{"compound": "Be2MgP2(11-20)", "space_group": "P-3m1", "system": "12.7 Å thin film", "method": "PBEsol", "surface energy σ [J m⁻²]": 1.00}